FeMg30CaO32 in P4/mmm by r2SCAN+U => mean atomic volume 9.5 Å³/atom
Sb4TeS2 in R-3m by Meep, on r2SCAN+D4 => wire-grid extinction ratio (ER) at λ = 248 nm 20.4 dB, wire grid polarizer transmission (248 nm) 48 %